[PET-OMat-S (machine-learned potential)] (010)-oriented Au₅Cu surface in #38, 4.3 Å thick film: surface energy γ = 0.92 J/m²
[DFT-PBEsol] (110)-oriented Rh₈Cu surface in #139, 22.6 Å thick film: surface energy γ = 2.76 J/m²
[PET-OMAD-S+D3(BJ) (machine-learned potential)] Cd4ZnS4Te in R3m, (11-20) surface, 4.1 Å film: surface energy γ = 0.48 J/m²
[PET-OMat-S (machine-learned potential)] (110)-oriented ordered Mg₀.₈Zn₀.₂In surface in #123, 6.7 Å thick film: surface energy γ = 0.47 J/m²
[DFT-PBEsol] (100)-oriented Cu₂Zn₃ surface in #43, 8.7 Å thick film: surface energy γ = 1.14 J/m²
[DFT-PBEsol] (112̄0)-oriented CaPdZnGa surface in #160, 4.3 Å thick film: surface energy γ = 1.03 J/m²
[SevenNet-l3i5 (machine-learned potential)] (110)-oriented Pt₅Cu surface in #12, 10.7 Å thick film: surface energy γ = 1.49 J/m²
[r2SCAN+rVV10] (110)-oriented V₂NiCu surface in #123, 8.8 Å thick film: surface energy γ = 2.87 J/m²
[EAM (force field)] (101̄0)-oriented TaMo₅ surface in #164, 7.7 Å thick film: surface energy γ = 2.49 J/m²
[SevenNet-l3i5 (machine-learned potential)] (001)-oriented rock-salt ScAs surface, 8.1 Å thick film: surface energy γ = 0.61 J/m²
[DFT-HSE06] Pd6ZnSi in I4/mmm, (100) surface, 4.0 Å film (remark: doubtful: it includes the strain energy of another functional's geometry): surface energy γ = 1.20 J/m²
[DFT-r2SCAN] Ag2CuInSe4 in I-42m, (100) surface, 7.1 Å film: surface energy γ = 0.19 J/m²
[DFT-HSE06] (110)-oriented Mg₄Rh₅Ge surface in #123, 8.6 Å thick film (remark: doubtful: it includes the strain energy of another functional's geometry): surface energy γ = 1.61 J/m²
[MACE-MPA-0 (machine-learned potential)] Ni2Sn in P63/mmc, (11-20) surface, 8.5 Å film: surface energy γ = 1.20 J/m²
[MEAM (force field)] (112̄0)-oriented MnFe₂Co surface in #187, 4.9 Å thick film: surface energy γ = 2.42 J/m²
[PET-MAD-S 1.6 (machine-learned potential)] (100)-oriented FrLiMgTe₂ surface in #119, 6.9 Å thick film: surface energy γ = 0.43 J/m²